## rhombohedral Mg₄ScNb₃N₈ [R-3m]
r²SCAN results
L* (CIELAB colour): 54
a* (CIELAB colour): -3
b* (CIELAB color): -18
CIELAB chroma C*: 18

## monoclinic Au₂SnTe [P2₁/m]
r2SCAN+rVV10 results
ρλ product along the least favorable axis: 149 ×10⁻¹⁶ Ω m²

## monoclinic Ba₂Sr₆Ca [C2/m]
r²SCAN results
mean atoms-in-molecules (AIM) basin volume for Ba: 54.3 Å3
mean atoms-in-molecules (AIM) basin volume for Sr: 52.9 Å3
mean atoms-in-molecules (AIM) basin volume for Ca: 82.1 Å3

## trigonal Ac₃Al₂VO₉ [P-3m1]
r2SCAN+U results
maximum local spin magnetic moment μ_spin within a sphere: 1.51 Bohr magnetons

## rhombohedral Mg₃NpO₆ [R-3]
HSE results
calculated energy gap: 4.15 eV

## orthorhombic FeGaO₃ [Pna2₁]
r2SCAN+U results
electron band mass: 11.00 m0

## CsNpI6 [R-3m]
HSE results
calculated energy gap: 0.00 eV

## monoclinic Ba₂Ho(BO₃)₂Cl [P2₁/m]
r²SCAN results
hydrostatic bulk modulus: 72.2 GPa

## Na5Li3Br8 [R-3m]
r²SCAN results
average QTAIM charge of Na: 0.87 e
average QTAIM charge of Li: 0.92 e
average QTAIM charge of Br: -0.89 e

## monoclinic Li₂CaZrS₄ [P2/m]
r²SCAN results
Zr quadrupolar coupling magnitude: 30.6 MHz
highest nuclear quadrupole resonance frequency of zirconium: 9.15 MHz

## monoclinic CsScCrCl₆ [C2]
r2SCAN+U+rVV10 results
mean combined spin moment of each Cr atom and the polarization it induces: 4 Bohr magnetons

## orthorhombic ordered BaSe₀.₂₅S₀.₇₅ [Cmmm]
HSE results
calculated smallest valence-to-conduction band separation at the same k-point: 2.99 eV
calculated band gap with SOC: 2.91 eV

## monoclinic La₄RuRh [P2₁/c]
r²SCAN results
mean atoms-in-molecules (AIM) basin volume for La: 31.0 Å3
mean atoms-in-molecules (AIM) basin volume for Ru: 35.5 Å3
mean atoms-in-molecules (AIM) basin volume for Rh: 35.8 Å3

## Pb(XeF2)3(AsF6)2 [C2/m]
r2SCAN+rVV10 results
dE_g/dP: -86.4 meV/GPa
calculated dE_g/d ln V: 1.98 eV
calculated volume deformation potential of the minimum direct band gap: 1.98 eV
hydrostatic bulk modulus: 22.9 GPa

## tetragonal Sc₃Pd₂Ag [P4/mmm]
r²SCAN results
remark: metallic, and in good metals electrons carry most of the heat
ratio of bulk modulus to shear modulus: 2.94
longitudinal sound velocity: 4.81 km/s
speed of sound (transverse waves): 2.33 km/s
average sound velocity: 2.62 km/s
Debye temperature θ_D: 295 K
lower limit of lattice thermal conductivity: 0.75 W/m-K

## Ca2Ag9Zn3 [C222]
r²SCAN results
width of the photon-energy range with hyperbolic dispersion: 0.00 eV
average imaginary part of the interband relative permittivity (800–2500 nm): 49

## Y2Pd6Si [R-3m]
r²SCAN results
volume per atom: 17.4 Å3/atom

## monoclinic C₇H₉N₃O [P2₁/c]
r2SCAN+rVV10 results
volume per atom: 9.0 Å3/atom

## alpha-PbO2 [Pbcn]
HSE06 with spin–orbit coupling results
electron band mass: 0.11 m0

## Ba2SrAg3O6 [P4/mmm]
r²SCAN results
interband ε_2 at 0.5 eV: 6.7
interband ε_2 at 0.75 eV: 1.6
interband ε_2 at 1 eV: 3.8
interband ε_2 at 1.25 eV: 5.0
interband ε_2 at 1.5 eV: 4.6
interband ε_2 at 2 eV: 1.6

## orthorhombic SrAu₂SiSe₄ [I222]
r2SCAN+rVV10 results
Si–Se nearest-neighbor distance: 2.30 Å
Au–Se nearest-neighbor distance: 2.45 Å
Sr–Se nearest-neighbor distance: 3.15 Å

## tetragonal MnRuSi₂ [P4/mmm]
r²SCAN results
average QTAIM charge of Mn: -0.11 e
average QTAIM charge of Ru: -0.83 e
average QTAIM charge of Si: 0.47 e

## tetragonal YNi₂Sn₂ [P4/nmm]
r²SCAN results
crystal density: 7.72 g/cm^3

## rhombohedral Cs₂PbZr₃O₈ [R3m]
r²SCAN results
occupation n_5p per Cs atom: 5.9
Cs 5p-band center vs. VBM (occupied states): -7.06 eV
occupation n_6s per Pb atom: 1.7
Pb 6s-band center vs. VBM (occupied states): -5.56 eV
occupation n_6p per Pb atom: 1.2
Pb 6p-band center vs. VBM (occupied states): -2.02 eV